{"compound": "Y dopant on the Zr site at the 180° (100) domain wall in orthorhombic Pca2_1 ZrO2", "system": "with the tetragonal pattern reversed and the polar layers in register, charge -1, defect at (0, 0, 0) of the non-polar parent's cell, one defect per 51 Å² of wall", "method": "LDA on r2SCAN+rVV10 geometries", "remark": "not checked against measurements; uncorrected for its images' field, which can attract the wall", "Eb to the domain wall (positive if attractive) [eV]": 0.098, "magnitude of ΔE between the domains on either side of the wall [eV]": 0.000}
{"compound": "bare TiN(100)", "system": "reaction imidazole → N2C3H3* + H* (by N-H scission, with the H going to the surface's N), 1.16 nm² cell", "method": "rev-vdW-DF2//r2SCAN+rVV10", "remark": "r2SCAN+rVV10 missed its lab check on barriers; its electronic state is in doubt", "transition-state energy relative to the adsorbed state [eV]": 0.93}